Calculated properties

With DFT (r2SCAN), we obtain for hafnium titanium niobium oxide (Hf₂TiNbO₈) [I4̄m2] (remark: doubtful: it includes the strain energy of another functional's geometry) an energy of mixing from HfNbO4 and HfTiO4 in the I41/amd structure of -32.70 meV/atom.